DFT results

Task: estimate the HSE06 on r2SCAN geometries result for a Ga atom (bonded to 6 O; to 5 O without the defect; 2.53 Å from the defect) at an O vacancy holding two H (charge +2; as one H on metal and a hydroxyl; the missing O was bonded to 1 In, 1 Ga and 2 Zn; nearest metals Zn at 1.9 Å, Zn at 2.0 Å, Ga at 2.2 Å, In at 2.4 Å and Ga at 3.5 Å) in amorphous phase of In-Ga-Zn-O with 1:4:1 cation stoichiometry (remark: such values missed their lab check; a learned potential made the glass; the structure isn't a minimum in HSE06).
Answer: ⁷¹Ga NMR quadrupolar coupling parameter C_Q -41.3 MHz

Q: What does HSE06 on r2SCAN geometries give for an O atom (bonded to 2 Ga and 2 Zn; to 2 Ga and 1 Zn without the defect; 2.50 Å from the defect) at an O vacancy with one H 2.2 Å away (charge -1; as H on metal; the missing O was bonded to 1 Ga and 3 Zn; the metals nearest to the vacant site are Ga at 1.5 Å, Zn at 1.7 Å, Zn at 1.8 Å, Zn at 2.0 Å and Ga at 3.3 Å) in amorphous GaZnO_x (Ga/Zn = 1/1) (remark: such values missed their lab check; a learned potential made the glass; metals trap two of the electrons)?
A: The ¹⁷O quadrupolar coupling constant C_Q is 5.14 MHz.

Q: What does rev-vdW-DF2 give for solid Ti(C12H23P)2Cl4 (C12H23P has SMILES C1CCC(PC2CCCCC2)CC1) (molecular crystal, space group P21/c, 2 formula units per primitive cell) (remark: this method missed its lab check on differences between like compounds; melting and decomposition are ignored; this method overstates metal-organics' vapor pressures, on average over tenfold; this functional's sublimation energies depend on the pseudopotentials)?
A: The decimal logarithm of the saturated vapour pressure in Pa at 25 °C is -16.1, the decimal logarithm of the saturated vapour pressure in Pa at 275 °C is 0.5, the decimal logarithm of the saturated vapour pressure in Pa at 325 °C is 2.2, the decimal logarithm of the saturated vapour pressure in Pa at 375 °C is 3.5 and the T_sub at a vapor pressure of 1 Torr is 597 K.

Q: What does r2SCAN on r2SCAN+rVV10 geometries give for a C atom (bonded to O and Co, and to Rh of the surface; one of 3 alike) of intact adsorbed Co(CO)3(NO) on clean Rh(111) (θ = 1.01 nm⁻²) (remark: at best metastable, as a reacted form is lower)?
A: The Q_Bader of C (ground state) is 0.87 e, the final-state partial charge on C from Bader analysis, including the charge of the core hole is 0.20 e and the change in adsorbate Bader electron population from the ground state to the core-hole state (overestimates electron transfer) is 1.06.

Task: estimate the ωB97M-V/SMD//B3LYP-D4 result for the aqueous cleavage of the Si-N bond of Si(SiH3)3-NHSiH3 (a cluster model of silicon-rich nitride) by acid hydrolysis with H3O⁺ (3 additional explicit H₂O, etchant at 1 mol L⁻¹, associative reaction path) (remark: this method missed its lab check; no saddle was found, so a constrained structure stands in for it).
Answer: relative electronic energy of TS1 (Si–O bond forming, separated reactants = 0) -20.4 kJ/mol

Q: What does LAK on r2SCAN geometries give for a Ga atom (bonded to 4 O; 3.51 Å from the defect) at an O vacancy (charge 0; the missing O was bonded to 3 Ga; nearest metals Ga at 1.4 Å, Ga at 1.6 Å, Ga at 2.0 Å, Ga at 2.8 Å and Zn at 3.1 Å) in amorphous GaZnO_x (Ga/Zn = 5/1) (remark: such values missed their lab check; a learned potential made the glass)?
A: The ⁷¹Ga NMR quadrupolar coupling parameter C_Q is 17.3 MHz.

Task: estimate the r2SCAN on PBEsol geometries result for Ni36Al24N40 (amorphous) (quenched from the melt, started from a ferromagnetic spin configuration) (remark: some moments ended antiparallel, which may not be the lowest order; some light atoms bonded to each other; its elements have begun to separate, so it may depend on the cell's size; not fully relaxed; this functional tends to overestimate metals' moments; a learned potential made the glass).
Answer: mean absolute magnetic moment per atom 0.08 Bohr magnetons and largest atomic moment (magnitude) 0.87 Bohr magnetons

Task: estimate the r2SCAN-D4/SMD//B3LYP-D4 result for the aqueous oxidation of the Si-Si bond of SiF3-SiH2CH3 (a cluster model of carbon-doped silicon) by peracetic acid (stepwise oxidative pathway, 1 M etchant, 3 added explicit waters) (remark: this method missed its lab check; the change with temperature is unreliable).
Answer: log10(k_Eyring/s⁻¹) per bond at 80 °C with 1 mol/L etchant 6.9

Q: What does r2SCAN give for Nb on Si's site at the 90° Shockley partial in cubic silicon (Si) (space group Fd-3m, no. 227) (Burgers vector 1/6⟨112⟩, line along ⟨110⟩, glide plane (111), core structure: glide set, with the single-period reconstruction, one defect per 15.4 Å of line) (remark: this method missed its lab check)?
A: The binding energy to the dislocation in charge state 0 (positive = attractive) is 1.92 eV, the binding energy to the dislocation in charge state +1 (positive = attractive) is 1.75 eV and the binding energy to the dislocation in charge state -1 (positive = attractive) is 1.85 eV.

Q: What does r2SCAN+rVV10 give for a single W adatom on Sn-substituted Cu(111) (Sn in 1/4 of the top layer) (remark: not checked against measurements; the adatom is metastable, as it's lower once it enters or rearranges the surface; functionals disagree on its spin; the added element's arrangement is assumed)?
A: The lowest hopping diffusion barrier is 0.493 eV and the exchange-mechanism migration barrier of the adatom at the surface is 0.969 eV.

Task: estimate the rev-vdW-DF2 result for the reaction Mo(cyclo[CCHCHCHCH])(Cp)* → Mo(Cp)* + cyclo[CCHCHCHCH]* on Si-terminated hexagonal MoSi2(10-11) (remark: this method missed its lab check; the saddle has no imaginary mode on a rigid slab).
Answer: barrier height from the adsorbed reactant to the transition state 0.36 eV

Q: What does TASK on r2SCAN geometries give for MgZnO2, Pmc2₁ phase, with 6.25% of Zn replaced by Sb (1.3 × 10^21 cm^-3) (ordered alloy, periodic neutral dopants, undoped r2SCAN lattice parameters, site sym. m, w/o SOC) (remark: not checked against measurements; another form is close in energy, and other methods may prefer it; dopant states pin the Fermi level, so the carrier count is an estimate)?
A: The theoretical mean energy of the in-gap dopant band (VBM = 0) is 0.98 eV, the theoretical energy of the in-gap impurity band bottom with respect to the valence band edge is 0.92 eV, the theoretical upper edge of the in-gap impurity band relative to the VBM is 1.03 eV, the occupancy of the in-gap impurity band is 100 %, the Sb-projected weight of the in-gap impurity band is 19 % and the weight on the first coordination shell of Sb of the impurity band (IB) within the bandgap is 53 %.

Task: estimate the HSE06 ΔSCF on r2SCAN geometries result for Zn on Al's site next to a vacancy of N in wurtzite AlN (space group P63mc) (charge +2, atom: N with 3 Al at 1.85 to 1.88 Å and 1 Zn at 1.93 Å, 1.9 Å from the defect) (remark: such values missed their lab check).
Answer: N 1s XPS chemical shift relative to the defect-free host 0.46 eV

Q: What does ωB97M-V//r2SCAN+rVV10 give for the reaction Ti(dmae)2* + Hdmae(g) → Ti(dmae)3* + H* (on O) (dmae = 2-dimethylaminoethoxide) at a top Ti atom (originally bonded to 5 O) on bare rutile-phase TiO2(110) slab (1.15 nm^2 surface supercell) (remark: not checked against measurements; a state may be metastable; crowded by its periodic images; sensitive to the slab's thickness)?
A: The ΔE_rxn for the ligand-uptake step is -1.73 eV.

Task: estimate the harmonic transition-state theory on optB88-vdW//rev-vdW-DF2 result for the surface reaction Ir(CH2CHCH2)(CO)3_ads → Ir(CH2CHCH)(CO)3_ads + H_ads on Ir(211) with 7.7 × 10¹⁴ cm⁻² of preadsorbed CO (cell cross-section 1.82 nm^2) (remark: the same calculation in rev-vdW-DF2 missed its lab check on clean surfaces' barriers; only an estimate, as no saddle converged; may be too fast, as any rise to the separated fragments isn't counted).
Answer: log10 of the reactive uptake coefficient at 300 °C, excluding site blocking by the layer 0.0

Q: What does r2SCAN give for a Zn atom (bonded to 5 O; 3.44 Å from the defect) at an O vacancy (charge 0; the missing O was bonded to 1 Ga and 3 Zn; nearest metals Ga at 1.4 Å, Zn at 1.7 Å, Zn at 2.0 Å, Zn at 2.3 Å and Zn at 3.4 Å) in amorphous Ga-Zn oxide (Ga:Zn = 1:5) (remark: such values missed their lab check; a learned potential made the glass)?
A: The C_Q(⁶⁷Zn) is -11.4 MHz and the ηQ is 0.56.